{"compound": "Ti-for-Si substitution at the (101) twin interface in MnP-type NiSi", "system": "solute on the Si site 1.8 Å away from the interface plane, boundary area of 1.01 nm² per solute atom", "method": "DFT (r2SCAN)", "remark": "not checked against measurements", "solute binding energy relative to a substitutional site in bulk NiSi, negative if bound [eV]": -0.46}